r2SCAN+rVV10 predicts that monoclinic AgNp₂I₈ (space group C2/m) has a n(Ag 4d) per atom summed over filled states of 9.8, a band center ε_4d − E_F of occupied Ag states of -3.60 eV, a n(Np 6d) per atom summed over filled states of 2.0, a n(Np 5f) per atom summed over filled states of 4.2, a band center ε_5f − E_F of occupied Np states of -0.50 eV and a n(I 5p) per atom summed over filled states of 5.2.
r2SCAN meta-GGA gives AgGe13Si17P (space group Pm) a n(Ag 4d) per atom summed over filled states of 9.6, a band center ε_4d − E_F of occupied Ag states of -5.54 eV, a n(Ge 4s) per atom summed over filled states of 1.3, a band center ε_4s − E_F of occupied Ge states of -9.57 eV, a n(Ge 4p) per atom summed over filled states of 2.7 and a band center ε_4p − E_F of occupied Ge states of -3.97 eV.